IrSbTe (space group P213) by r²SCAN -> high-frequency dielectric constant ε_∞ 17.89, frequency of the lowest Γ-point optical mode 95 cm^-1, maximum zone-center phonon frequency with LO-TO splitting 219 cm^-1, 1/ε_∞ − 1/ε_0 0.0132
Ra3Al2N4 (space group Pnna, #52) by GGA-PBEsol -> high-frequency dielectric constant ε_∞ 7.05, frequency of the lowest Γ-point optical mode 22 cm^-1, maximum zone-center phonon frequency with LO-TO splitting 680 cm^-1, average frequency ω_avg of the polar lattice vibrations 48 cm^-1